{"compound": "3C-SiC (F-43m) with Ga on 6.25% of the Si sites (3.0×10²¹ cm⁻³)", "system": "periodic array of neutral dopants, at the undoped r2SCAN lattice, no spin-orbit coupling", "method": "r²SCAN", "remark": "the same calculation in HSE06 missed its lab check", "optical effective mass of holes m*_opt [m_0]": 0.763, "intraband plasma frequency [eV]": 2.34}
{"compound": "low-density a-InGaZnO4 (ρ = 5.24 g/cm³)", "system": "O atom (neighbours Ga at 1.86 Å (which has 4 O), Zn at 1.95 Å (4 O), In at 2.11 Å (5 O)), defect-free, quenched sample 1", "method": "HSE06 ΔSCF on r²SCAN geometries", "remark": "not checked against measurements; a learned potential made the glass", "O 1s core-level binding energy shift relative to the O average in the defect-free film [eV]": -0.17}
{"compound": "Pca2_1 Hf0.5Zr0.5O2 (111) slab in vacuum (5 cation layers)", "system": "polar axis c, Hf and Zr in alternate planes, 1×2 cell, with 1 × (OH⁻ added on the positive face and H⁺ added on the negative face) per 91 Å² cell", "method": "r²SCAN+rVV10", "remark": "not checked against measurements", "average cation–OH bond length for 2-fold coordinated OH on the negative polar surface [Å]": 2.20, "average net Bader charge of 2-fold cation-coordinated OH at the negative polar surface [e]": -0.71}
{"compound": "gas-phase dissociative electron attachment e⁻ + MgEtCl → MgEt + Cl⁻", "method": "r²SCAN-D4//ωB97X-D3(BJ)", "remark": "not checked against measurements", "reaction threshold energy from thermochemistry at 0 K [eV]": 1.23}
{"compound": "Σ41 (443)[1-10] symmetric tilt grain boundary in CsCl-type RhAl", "method": "r²SCAN + Landauer transport", "remark": "this method missed its lab check on pure metals' clean boundaries; a lower structure may exist", "RA product [fΩ m²]": 3.90, "electron reflection coefficient R (mean) [%]": 62.1, "areal Landauer conductance [×10¹⁵ S/m²]": 0.1592}
{"compound": "Ta(CO)2(a) → Ta(CO)(a) + CO(a) at the Al-terminated Al3Ta(110) surface", "method": "rev-vdW-DF2", "breaking Ta-C bond distance at the TS [Å]": 3.31, "modulus of the imaginary harmonic frequency of the transition structure on a rigid slab [cm^-1]": 82, "net Bader charge on the adsorbate in the activated complex [e]": -1.14, "zero-point energy correction to the forward activation energy [eV]": -0.03}
{"compound": "amorphous HfO2 surface bearing 6.7 OH groups per nm²", "system": "reaction O-H* + Hf(MeCp)2Me2 → O-Hf(MeCp)2Me* + CH4 (Hf(MeCp)2Me2 = dimethylbis(methylcyclopentadienyl)hafnium) at a full inhibitor layer of bis(dimethylamino)dimethylsilane (bound by SiMe2(NMe2)2 + H* → SiC4H12N* + C2H7N; 1.7 per nm²), less one molecule per cell,, 1.19 nm² cell", "method": "ωB97M-V//r²SCAN+rVV10", "remark": "not checked against measurements; one patch of a glass that a learned potential made", "ΔETS (vs. separated reactants) [eV]": -0.27, "energy barrier with respect to the adsorbed state [eV]": 1.17, "ΔETS = ETS(with inhibitor) − ETS(without inhibitor), best site on each surface [eV]": 0.16, "ΔE, separated reactants → adsorbed products [eV]": -2.39, "energy of the separated products relative to the separated reactants [eV]": -2.09}
{"compound": "reactant complex (RC) for HfCl4 + Si(OCH3)(OSiH3)3 → Hf(CH3O)Cl3 + SiCl(OSiH3)3 in the gas phase", "system": "singlet; second reactant: a molecular model of a methoxy group; surface modeled: silica", "method": "r²SCAN-D4//ωB97X-D3(BJ)", "remark": "not checked against measurements", "relative enthalpy ΔH at 298 K (isolated reactants taken as zero) [kJ/mol]": -83.0}
{"compound": "gaseous RhMe2", "system": "name: dimethylrhodium", "method": "ωB97M-V//ωB97X-D3(BJ)", "rhodium 4d content of the orbital vacated by vertical electron removal [%]": 96, "√⟨r²⟩ of the orbital emptied upon vertical ionization [Å]": 1.1}
{"compound": "Ge-I", "system": "Hg on a lattice site, net spin 1 μB at charge -1 and 0 μB at charge -2", "method": "DD-r²SCAN", "remark": "from an extrapolated curve; such barriers missed their lab check, and real ones can be far lower", "classical hole capture barrier at charge -2 from the configuration coordinate diagram [eV]": 0.75}
{"compound": "orthorhombic Mg2Pb", "space_group": "Pnma", "system": "r2SCAN structure, axes b < a < c", "method": "r²SCAN+SOC + Boltzmann transport with a constant mean free path", "remark": "the same calculation in r2SCAN missed its lab check; a component's sign depends on the scattering that is assumed", "weak-field ordinary Hall coefficient at 295 K with the magnetic field along the a axis [×10⁻¹⁰ m³/C]": 0.904, "initial slope dρ_H/dB of the ordinary Hall resistivity for B ∥ b at 295 K (negative if electron-like) [×10⁻¹⁰ m³/C]": -17.4, "initial slope dρ_H/dB of the ordinary Hall resistivity at 295 K for B ∥ c (negative if electron-like) [×10⁻¹⁰ m³/C]": -5.88, "directional mean of the ordinary Hall coefficient for ωcτ ≪ 1 at 295 K (RH < 0 for electrons) [×10⁻¹⁰ m³/C]": -7.46}
{"compound": "rutile-type TiO2 with 1 Si substituted for Ti per 8 formula units", "system": "(110) film clamped to the lattice of MoO2, space group Cm", "method": "LDA", "remark": "not checked against measurements; for one orientation of the dopants", "E(strained) − E(stress-free) [meV per formula unit]": 139.2, "average in-plane stress σ_avg (> 0 for tension) [GPa]": -4.8, "in-plane film strain due to the basal lattice mismatch (positive if tensile) [%]": 6.83, "in-plane strain imposed via lattice parameter c (positive = tensile) [%]": -4.72}